DFT results

- orthorhombic Mg2VN3 [Cmc21], O atom occupying a N lattice site, 8b site (0.15, 0.18, 0.58): r2SCAN with HSE06 band edges (remark: further charges may be stable) unpaired electrons (charge +1) 0.00, unpaired electrons (charge 0) 1
- Ba3CaSn2 [Ibam], (011) surface, ending in Sn over Ba, from the bulk band edges: r2SCAN electron affinity 2.69 eV
- Al, dilute limit of Cu doping: r2SCAN (remark: it replaces Al) heat of solution from its element -0.11 eV, heat of solution at saturation 0.52 eV, change of volume -5.4 Å³ per solute atom, strongest binding with a neighbouring vacancy 0.02 eV
- Mo3SeBr7 [P3m1]: r2SCAN+U+rVV10 exfoliation energy 14.0 meV/Å², exfoliation energy 64 meV/atom, layer step in vacuum level 0.21 eV, layer net moment 9 μB per formula unit, layer thickness between outermost nuclei 3.05 Å
- Ba2GeSb4S10 [P42/mbc], (001) surface, ending in 2 S over Ba2Ge, from the bulk band edges: r2SCAN+rVV10 ionization energy 5.72 eV
- tetragonal Cu2WTe4 [I-42m]: r2SCAN+rVV10 layer electron affinity 3.97 eV, layer thickness between outermost nuclei 3.12 Å, layer strain when freed 0.3 %, layer spacing in the crystal 5.93 Å, shortest contact between layers 4.00 Å
- AgGeNbO5 [C2/c], (100) surface, ending in O over O and AgGeNbO, from the bulk band edges: HSE06 electron affinity 3.39 eV
- tetragonal MgAs2 [I4122], missing Mg atom: r2SCAN with HSE06 band edges (remark: further charges may be stable) zero phonon line (electron capture at charge -1) 0.77 eV, relaxation energy (electron capture at charge -1) 0.13 eV, emission peak if radiative (electron capture at charge -1) 0.64 eV, emission width at 300 K (electron capture at charge -1) 0.19 eV
- As2Te2S [R-3m], neutral As vacancy, As-rich: r2SCAN+rVV10 formation energy 1.51 eV
- orthorhombic SrAl2Se4 [Cccm], Mg atom occupying an Al lattice site: r2SCAN+rVV10 with HSE06 band edges emission width at 300 K (electron capture at charge 0) 0.46 eV
- orthorhombic Ba2Bi3 [Immm], (011)-oriented surface, terminated by a half-occupied layer of Bi, with Ba beneath: r2SCAN+rVV10 surface energy 0.53 J/m²
- beta-Cu2V2O7, (11-1)-oriented surface, CuO3-terminated, with CuO beneath: r2SCAN outer atoms move out from slab middle (Cu) -0.10 Å
- rutile GeO2, migration of the F interstitial, charge state +1: RPA+ on HSE06's orbitals (remark: this method missed its lab check) migration barrier (along [1 -1 0]) 1.77 eV
- cubic spinel ZnIn2O4, Cl atom occupying an O lattice site: r2SCAN with HSE06 band edges transition level above valence band (+1/0) 2.92 eV, transition level below conduction band (+1/0) 0.03 eV
- orthorhombic HgZnSe2 [Pna21], missing Hg atom: r2SCAN+rVV10 with HSE06 band edges (remark: further charges may be stable) transition level above valence band (+2/0) 0.18 eV, transition level below conduction band (+2/0) 0.89 eV, transition level above valence band (-1/-2) 0.43 eV, transition level below conduction band (-1/-2) 0.64 eV
- KVP2S7 [C2], (021) surface, ending in S over S and P, from the bulk band edges: r2SCAN ionization energy 5.44 eV